Calculated properties

1. Sn3Ge11Si2 (P3m1), neutral Sn on the Ge site (site 3 of 11), 48-atom supercell, elemental reference states: PET-OMat-S (machine-learned potential) defect formation energy 0.1 eV
2. TiMoSi (Pnma), neutral Mo on the Si site, 24-atom supercell, elemental reference states: DFT-r2SCAN defect formation energy 4.0 eV
3. Hf4NbC5 (C2/m), neutral vacancy on the Hf sublattice (site 2 of 2), 30-atom supercell, elemental reference states: DFT-PBEsol (remark: doubtful: it relaxed to a cell whose proportions differ from the given one's by over 8%) defect formation energy 8.6 eV
4. MgScPd6 (P4/mmm), neutral Sc-on-Mg antisite, 32-atom cell, from the pure elements: DFT-PBEsol defect formation energy -1.7 eV
5. Hf2Zr2S5Te3 (P1), neutral vacancy on the S sublattice (site 2 of 5), 24-atom supercell, elemental reference states: vdW-DF3-opt2 (remark: doubtful: it includes the strain energy of another functional's geometry) defect formation energy 4.0 eV
6. K3NiO2 (P4_12_12), neutral vacancy on the O sublattice, 24-atom supercell, elemental reference states: DFT-r2SCAN defect formation energy 4.9 eV
7. LiH3Se2O6 (Pc), neutral vacancy on the O sublattice (site 3 of 6), 48-atom supercell, elemental reference states: DFT (LDA) (remark: doubtful: it includes the strain energy of another functional's geometry) defect formation energy 2.7 eV
8. Ru2Rh3CoAl6 (I4/mmm), neutral vacancy on the Rh sublattice (14-fold site), 24-atom supercell, elemental reference states: r2SCAN+rVV10 (remark: doubtful) defect formation energy 2.8 eV
9. Ca2Pd3Sb4 (I4/mmm), neutral native Pd interstitial, 36-atom supercell, elemental reference states: SevenNet-0 (machine-learned potential) defect formation energy -0.1 eV
10. NbReS2Te2 (Imm2), neutral vacancy on the S sublattice (next to 2 Nb and 1 Re), 36-atom supercell, elemental reference states: r2SCAN+SOC (remark: doubtful: it includes the strain energy of another functional's geometry) defect formation energy 3.6 eV
11. Ba3SbO6 (R-3), neutral vacancy on the O sublattice, 30-atom supercell, elemental reference states: DFT-PBEsol defect formation energy -0.7 eV
12. Cd4S3Se (Pm), neutral vacancy on the Cd sublattice (site 4 of 4), 32-atom supercell, elemental reference states: DFT-PBEsol defect formation energy 3.8 eV
13. BaMg4In8 (C2/m), neutral H interstitial, 26-atom supercell, elemental reference states: DFT-PBEsol defect formation energy 0.2 eV
14. Ga6PSb5 (P3m1), neutral Sb vacancy (site 2 of 5), 36-atom cell, from the pure elements: SCAN+rVV10 (remark: doubtful: it includes the strain energy of another functional's geometry) defect formation energy 2.9 eV
15. ScNi5Ga7 (C2), neutral vacancy on the Ni sublattice (next to 6 Ga and 4 Ni), 26-atom supercell, elemental reference states: DFT (LDA) (remark: doubtful: it includes the strain energy of another functional's geometry) defect formation energy 1.6 eV
16. VPt14Zn (P4/mmm), neutral Pt vacancy (site 1 of 5), 32-atom cell, from the pure elements: DFT-HSE06 (remark: doubtful: it includes the strain energy of another functional's geometry) defect formation energy 0.8 eV